Calculated properties

FeSrTeO₆ (C2, No. 5) by DFT-r2SCAN → frequency of the lowest Γ-point optical mode 123 cm⁻¹
InTa2Se4 (P-6m2) by DFT-r2SCAN → transport spin polarization (negative if minority spins dominate) 0.00 %, minimum plasma frequency over all directions 0.32 eV, highest Drude plasma frequency along any direction 2.60 eV, ρλ product 37.1 10⁻¹⁶ Ω m², product of bulk resistivity and mean free path along the most favourable axis 24.9 10⁻¹⁶ Ω m², r.m.s. velocity on the Fermi surface 3.35 10⁵ m/s
TiBi₂O₅ (Cmc2₁, No. 36) by DFT-HSE06 → largest eigenvalue of the κ_l tensor at 300 K (HSE06 + BTE) 1.88 W/(m K)
HgFe₂As₂O₁₀H₂ (P2₁/c, No. 14) by r2SCAN+U → cell volume per atom 11.7 Å^3/atom
GaSb-I by r2SCAN+rVV10 → r2SCAN-BTE phonon thermal conductivity at 300 K, maximised over all directions 37.86 W/(m K)
InZnPS (R3m, No. 160) by AMSET without the carriers' screening of phonons (r2SCAN's bands fitted to HSE06's, with spin-orbit coupling) → hole mobility at 600 K (AMSET) 23 cm² V⁻¹ s⁻¹, AMSET power factor S²σ at optimal hole doping at 600 K 14.4 μW/(cm K²), AMSET thermopower at 600 K for 10¹⁹ cm⁻³ hole doping 388 uV/K, maximum p-type thermoelectric figure of merit at 600 K (assumed κ_L) 0.53, μ_h (AMSET, 600 K, second-best axis) 33 cm² V⁻¹ s⁻¹, inverse hole lifetime due to polar phonons in the impurity-free crystal at 600 K 120.0 per ps
Al₆Cu₃Co (P3m1, No. 156) by r2SCAN, for the best-conducting or the mean polarisation (remark: above a zero of ε1 at 1.38 eV that is too damped to count) → E_pl of the lowest plasmon mode (best-conducting or average polarization) 16.66 eV
Sc₂CeS₄ (Cmcm, No. 63) by DFT-r2SCAN → shear modulus μ 45 GPa, Young's modulus 115 GPa
SnAg₆Mg (P4/mmm, No. 123) by the bands' velocities (r2SCAN, with PBEsol's spin-orbit correction) → unscreened plasma frequency ω_p from the r²SCAN functional 7.15 eV
Al₂Ca₃O₆ (I4/mmm, No. 139) by DFT-r2SCAN → net magnetic moment μ 0.00 μB/atom
ordered GeTe₀.₅Se₀.₅ (R3m, No. 160), temperature: 900, bands: hse06, doping: 19 by r2SCAN's bands fitted to HSE06's (with spin-orbit coupling) → band gap E_g used in the calculation (HSE06 including spin–orbit interaction, overlap counted as negative) 0.62 eV
Sn₂InTe₃ (P3̄m1, No. 164) by optB86b-vdW → net magnetic moment μ 0.00 μB/atom
Al₂C (P6₃/mmc, No. 194) by Boltzmann equation in r2SCAN → mode-averaged phonon linewidth normalized by frequency at 300 K with the r2SCAN meta-GGA 1.1 %
Sn2Te5 (C2/m) by r2SCAN+rVV10 → net magnetic moment μ 0.00 μB/atom
In₂Zn₃Te₆ (R3, No. 146) by r2SCAN+rVV10 → κ_lat along the a axis at 300 K from the phonon Boltzmann equation in r2SCAN 3.39 W/(m K), lattice contribution to the thermal conductivity along b at 300 K (Boltzmann transport, r2SCAN meta-GGA) 3.39 W/(m K), c-axis κ_lat at 300 K from first-principles Boltzmann transport (r²SCAN) 3.19 W/(m K), phonon mean free path at 50% cumulative lattice thermal conductivity at 300 K (BTE, r2SCAN) 97.3 nm, isotope-pure κ_ph at T = 300 K, averaged over directions (BTE, r2SCAN) 3.36 W/(m K), relative weight of four-phonon processes in the scattering of heat-conducting phonons at 300 K (r2SCAN Boltzmann transport) 10.2 %
IrNi₄ (I4/m, No. 87) by DFT-r2SCAN → cell volume per atom 11.4 Å^3/atom
Be₂GeSiN₄ (Pc, No. 7) by DFT-r2SCAN → net magnetic moment μ 0.00 μB/atom
SnCdTl₂Te₄ (I4̄2m, No. 121), temperature: 900, bands: hse06, carriers: holes, doping: 19 by strained cells' levels (r2SCAN, without spin-orbit coupling) → deformation potential constant for holes 3.9 eV
Ti₂GeO₆ (P3̄1m, No. 162) by B3LYP → ion-clamped dielectric constant 5.63, frequency of the lowest Γ-point optical mode -109 cm⁻¹, max. Gamma-point phonon frequency (incl. LO/TO splitting) 772 cm⁻¹
InBiTe (P3̄m1, No. 164), temperature: 300 by Boltzmann equation in the hybrid HSE06+D3 (remark: relaxed again to a c axis 6% shorter than its try's) → mean relative phonon linewidth at 300 K (BTE, HSE06) 1.18 %, relative weight of the Wigner coherence term in κ_lat at 300 K (BTE with the HSE06 hybrid functional) 1.40 %
Cd₂Ge₂As₃P (C2, No. 5) by DFT-HSE06 → calculated energy gap 0.74 eV
tetragonal GeO₂ by ensemble Monte Carlo (on r2SCAN's valleys corrected by HSE06) → average electron transit velocity for the first 50 nm traveled in a 300 kV/cm field 2.30 10⁷ cm/s, electron drift velocity v_d at E = 300 kV/cm 2.38 10⁷ cm/s
FeTa₄Ge (P4/nbm, No. 125) by DFT-r2SCAN → bulk modulus K 210 GPa
Ti₅ON₄ (Immm, No. 71) by DFT-PBEsol → resistivity of a square wire of width 8 nm at 300 K 26.5 micro-ohm cm
Cr₂O₅P (C2/c, No. 15) by Boltzmann equation in r2SCAN+U (remark: without scattering by spins) → ratio of the largest to the smallest principal lattice thermal conductivity at 300 K in r2SCAN with a Hubbard U correction 1.86, lattice thermal conductivity along the least conductive direction at 300 K (r2SCAN+U) 5.13 W/(m K), average lattice thermal conductivity at 300 K from the Boltzmann transport equation with r2SCAN+U 6.79 W/(m K)
La₂LiSbO₆ (P2₁/c, No. 14) by DFT-HSE06 → largest eigenvalue of the κ_l tensor at 300 K (HSE06 + BTE) 2.58 W/(m K)
LiMg2GaSe4 (Pmn21), temperature: 300 by derived from AMSET without the carriers' screening of phonons (r2SCAN's bands fitted to HSE06's, with spin-orbit coupling), and from the phonons' Boltzmann equation (r2SCAN+rVV10) → figure of merit zT at 900 K and optimal hole doping, with κ_l scaled from its 300 K value 0.154
stannite ZnCu₂GeS₄ (I4̄2m, No. 121) by DFT-r2SCAN → κ_lat along the a axis at 300 K from the phonon Boltzmann equation in r2SCAN 9.61 W/(m K), lattice contribution to the thermal conductivity along b at 300 K (Boltzmann transport, r2SCAN meta-GGA) 9.61 W/(m K), c-axis κ_lat at 300 K from first-principles Boltzmann transport (r²SCAN) 8.39 W/(m K), phonon mean free path at 50% cumulative lattice thermal conductivity at 300 K (BTE, r2SCAN) 168.4 nm, isotope-pure κ_ph at T = 300 K, averaged over directions (BTE, r2SCAN) 9.31 W/(m K), relative weight of four-phonon processes in the scattering of heat-conducting phonons at 300 K (r2SCAN Boltzmann transport) 15.0 %
GaY₃O₆ (Cmc2₁, No. 36) by r2SCAN, for one domain at 0 K → absolute c-axis piezoelectric strain coefficient d_33 1.1 pC/N
TiSc₂N₃ (P3̄m1, No. 164) by DFT-r2SCAN → minimum plasma energy over polarizations 2.97 eV, second-largest principal plasma energy ħω_p as a fraction of the largest 1, flat-surface solar absorptance 56 %, daylight transmittance at a film thickness of 10 nm 67 %, plasmonic figure of merit −ε′/ε″ at 633 nm 0.00, reflectivity at 633 nm 19 %
Mn₃MoB₄ (Pm, No. 6) by DFT-r2SCAN → density 6.97 g/cm³, ΔE vs. competing phases 24 meV atom⁻¹, atomization energy per atom 5.47 eV/atom, density of states at the Fermi level 0.24 per eV per atom
Mn₅Ge₃ (P6₃/mcm, No. 193) by r2SCAN+rVV10 → relative volume expansion due to spin polarization 16.64 %, degree of lattice deformation between the magnetic and nonmagnetic structures 3.28 %